## gaseous CaMe, name: methylcalcium
B2GP-PLYP-D3(BJ)//ωB97X-D3(BJ) results
remark: not checked against measurements
vertical ionization energy: 5.50 eV
adiabatic ionization energy: 5.50 eV
vertical electron affinity: 0.79 eV
adiabatic electron affinity: 0.84 eV
anion vertical detachment energy: 0.82 eV

## gaseous RuClBr2, name: dibromochlororuthenium
CCSD(T)//ωB97X-D3(BJ) results
remark: not checked against measurements
vertical ionization energy: 9.29 eV
vertical electron affinity: 3.12 eV
adiabatic electron affinity: 3.83 eV
anion vertical detachment energy: 4.16 eV